We ran DFT-HSE06 on an O vacancy near the interface of SiO2 on Si(111) (4.5 Å into the amorphous SiO2 from interface 1, at a site bonded to 2 Si) (remark: one site in one model; shallow levels aren't counted) and found that its q for all EF within the Si band gap is 0.00 e.